formula, space group, method, remark, energy relative to the composition-weighted average of SnBiSbS4 and GeBiSbS4 in their R3m forms [meV/atom]
rhombohedral Bi2 Ge1 S8 Sb2 Sn1, No. 160, LDA, doubtful: it includes the strain energy of another functional's geometry, 1.374